Simulation summary

We ran r²SCAN on an O vacancy near the interface of orthorhombic HfO2(100) on amorphous SiO2 (0.3 Å into the orthorhombic HfO2 from interface 2, at a site bonded to 2 Hf + 1 Si) (remark: one site in one model; shallow levels aren't counted; the defect moves or rebonds away from this site) and found that its q$_{stable}$ at E$_F$ = E$_{VBM}$ of orthorhombic HfO$_2$ is 2 e and its favoured charge state with the Fermi level at the conduction band edge of orthorhombic HfO$_2$ is -2 e.